First-principles data

PBEsol gives Al$_{5}$GaInP$_{7}$ (R3m) a softest optical mode frequency at q = 0 (negative if unstable) of 40.54 cm⁻¹, an average ε$_{∞}$ of 8.952 and an isotropically averaged refractive index n(λ → ∞) of 2.992. SevenNet-l3i5 (machine-learned potential) predicts that Ca4RhAl3 (Pmm2) has a softest optical mode frequency at q = 0 (negative if unstable) of 49.58 cm⁻¹. PET-OMAD-S (machine-learned potential) predicts that ordered In$_{0.5}$Ga$_{1.5}$NAs (P3m1) has a softest optical mode frequency at q = 0 (negative if unstable) of 43.61 cm⁻¹. r2SCAN predicts that Co$_{2}$RuTa (P4/mmm) (+2.4% uniaxial strain along [100]) has a softest optical mode frequency at q = 0 (negative if unstable) of 143.4 cm⁻¹. EAM (force field) predicts that CoNi3Ag2 (P3m1) has a softest optical mode frequency at q = 0 (negative if unstable) of 44.85 cm⁻¹. MACE-MPA-0 (machine-learned potential) predicts that In5GaAs3Sb3 (P3m1) has a softest optical mode frequency at q = 0 (negative if unstable) of 23.39 cm⁻¹. MACE-MPA-0+D3(BJ) (machine-learned potential) predicts that C$_{3}$H$_{5}$N$_{3}$O$_{8}$ (Cmc2$_{1}$) (at 8 GPa) has a softest optical mode frequency at q = 0 (negative if unstable) of -53.38 cm⁻¹. MACE-MPA-0 (machine-learned potential) predicts that Hg$_{3}$Mn$_{3}$S$_{4}$Te$_{2}$ (P3m1) has a softest optical mode frequency at q = 0 (negative if unstable) of 17.06 cm⁻¹.